atomic F adsorbed on Ir(211) | detailed balance with unit sticking on optB88-vdW//rev-vdW-DF2 (remark: the same calculation in rev-vdW-DF2 missed its lab check on binding energies) | base-10 logarithm of the desorption rate constant in s⁻¹ at 200 °C: -29.9 | base-10 logarithm of the desorption rate constant in s⁻¹ at 300 °C: -22.2 | base-10 logarithm of the desorption rate constant in s⁻¹ at 400 °C: -16.8
Ni(CO)$_{4}$ adsorbed on the NiSi (010) facet terminated by nickel and silicon (b axis shortest, c axis longest) | detailed balance with unit sticking on optB88-vdW//rev-vdW-DF2 (remark: the same calculation in rev-vdW-DF2 missed its lab check on binding energies) | base-10 logarithm of the desorption rate constant in s⁻¹ at 200 °C: 3.0 | base-10 logarithm of the desorption rate constant in s⁻¹ at 300 °C: 5.7 | base-10 logarithm of the desorption rate constant in s⁻¹ at 400 °C: 7.5
cyclo[CH$_{2}$CH$_{2}$CH$_{2}$CH$_{2}$CH$_{2}$] adsorbate on IrSi(011) with Si termination (axes b < a < c) | detailed balance with unit sticking on rev-vdW-DF2 (remark: this method missed its lab check on binding energies) | base-10 logarithm of the desorption rate constant in s⁻¹ at 200 °C: 11.1 | base-10 logarithm of the desorption rate constant in s⁻¹ at 300 °C: 11.9 | base-10 logarithm of the desorption rate constant in s⁻¹ at 400 °C: 12.4
C$_{2}$H$_{6}$/RuSi(110) (CsCl-type, Ru/Si-terminated) | detailed balance with unit sticking on optB88-vdW//rev-vdW-DF2 (remark: the same calculation in rev-vdW-DF2 missed its lab check on binding energies) | base-10 logarithm of the desorption rate constant in s⁻¹ at 200 °C: 11.4 | base-10 logarithm of the desorption rate constant in s⁻¹ at 300 °C: 11.8 | base-10 logarithm of the desorption rate constant in s⁻¹ at 400 °C: 12.0